When SrMnCl₄ (space group P2/m) is calculated with MGGAC (remark: doubtful), the mean electron effective mass is 1.45 electron masses.

We ran DFT-LDA on N (nitrogen) (space group P6₃/mmc) (+1% biaxial strain in the (0001) plane) and found that its mean electron effective mass is 1.62 electron masses.

When TlNO₂ (thallium nitrite) (space group P3₁21) (-2.4% biaxial strain in the (0001) plane) is calculated with HSE06 hybrid DFT, the mean electron effective mass is 1.01 electron masses.

When PbTiP₂O₈ (space group C2/m) is calculated with r2SCAN meta-GGA (remark: doubtful), the mean electron effective mass is 2.16 electron masses.